First-principles data

According to r2SCAN+rVV10, CaHgSe$_2$ (space group Pmn2$_1$) has a net moment of 0.0 μB per atom.
At the PBEsol level, Y$_2$Mg$_2$Ti (space group I4/mmm) shows a theoretical band gap of 0.0 eV.